1. low-cristobalite SiO2(101) with 4.9 single silanol groups per square nanometre, reaction O-HfCl3* + NH3 → O-HfCl2(NH2)* + HCl (co-reactant's ligand exchange; following O-H* + HfCl4 → O-HfCl3* + HCl; the grafted Hf is bonded to one O and one OH of the surface), cell cross-section 1.63 nm² parallel to the surface: r2SCAN+rVV10 d_Hf-N (new bond, final state) 2.04 Å
2. a-Si3N4 with 4.3 NH2/nm² and 4.3 NH/nm², reaction N-H* + Hf(MeCp)2Me(OMe) → N-Hf(MeCp)2(OMe)* + CH4 (Hf(MeCp)2Me(OMe) = methoxo(methyl)bis(methylcyclopentadienyl)hafnium), cell footprint 1.16 nm²: r2SCAN+rVV10 (remark: its edge-sharing tetrahedra may be unusually reactive; one patch of a glass that a learned potential made; the slab has a lower form) r(Hf–N) for the bond formed, product structure 2.08 Å